First-principles data

Crystal; Symmetry; Case; Theory; Remark; Result
FeMn₃Ni₃; R3m; +0.8% uniaxial strain along [0001]; GGA-PBEsol; -; "DOS within ~0.2 eV of E_F 1.526 states/eV per atom; E_strained − E_unstrained 0.973 meV atom⁻¹; σ (uniaxial, tension positive) 3.639 GPa"
MoSbBi; C2/m; -; rev-vdW-DF2; doubtful: it relaxed to a cell whose proportions differ from the given one's by over 8%; DOS within ~0.2 eV of E_F 0.559 states/eV per atom
Al₅N₄As; R-3m; -; rVV10; -; DOS within ~0.2 eV of E_F 0.100 states/eV per atom
BaAg₂Si; R3m; on the lattice of BaCu2Si; vdW-DF2; -; "DOS within ~0.2 eV of E_F 0.587 states/eV per atom; average band velocity magnitude at E_F 4.884 10⁵ m/s"
SrGe2P2; R-3m; -; rev-vdW-DF2; -; DOS within ~0.2 eV of E_F 0.050 states/eV per atom
Ga₂Al₂NSb₃; P3m1; -; HSE; -; DOS within ~0.2 eV of E_F 0.070 states/eV per atom
YbBi₂O₄I; P4/mmm; -; optPBE-vdW; -; DOS within ~0.2 eV of E_F 0.611 states/eV per atom
Ti2CoAl5; C2/m; -; HSE; -; "DOS within ~0.2 eV of E_F 0.368 states/eV per atom; G_H 71.55 GPa; VRH Young's modulus 179.7 GPa; polycrystalline Poisson's ratio ν (Hill average) 0.256; longitudinal sound velocity v_l (polycrystalline) 7.364 km s⁻¹; polycrystalline transverse sound velocity 4.217 km s⁻¹"
Mg₂NiCd; Fm-3m; on the lattice of Mg2NiCu; r²SCAN; -; "DOS within ~0.2 eV of E_F 0.334 states/eV per atom; average band velocity magnitude at E_F 9.414 10⁵ m/s; elastic stiffness constant C11 157.5 GPa; elastic stiffness constant C12 128.6 GPa; elastic stiffness constant C44 83.64 GPa; largest on-site spin moment 0.000 μB"
TiMo₅NiPt; Pmm2; -; HSE; -; DOS within ~0.2 eV of E_F 0.736 states/eV per atom
La₂PdAs₂; P6₃/mmc; at 1 GPa; AM05; -; DOS within ~0.2 eV of E_F 0.229 states/eV per atom
Ni₂CuIn₅; Imm2; -; LDA; -; DOS within ~0.2 eV of E_F 0.455 states/eV per atom
TiNi₅Cu₂; I4/mmm; +1.6% biaxial strain in the (001) plane, other dimensions held; GAM; doubtful: the average over energy may be far from the value at the Fermi level itself, and can even change the other way; DOS within ~0.2 eV of E_F 0.652 states/eV per atom
FePt₅; C2/m; -; GGA-PBEsol; doubtful: the run may have ended in a false, metastable or unconverged electronic or spin state; DOS within ~0.2 eV of E_F 2.023 states/eV per atom
Y₄Co₃Zn; Pmm2; +1% biaxial strain in the (010) plane, other dimensions held; r²SCAN; doubtful: it relaxed to a cell whose proportions differ from the given one's by over 8%; "DOS within ~0.2 eV of E_F 0.697 states/eV per atom; spin polarization near E_F -25.38 %; largest on-site spin moment 1.617 μB; E_strained − E_unstrained 1.818 meV atom⁻¹; mean biaxial stress (tension positive) 1.264 GPa"
Pb₄CGe₃; P3m1; -; optB88-vdW; -; DOS within ~0.2 eV of E_F 0.376 states/eV per atom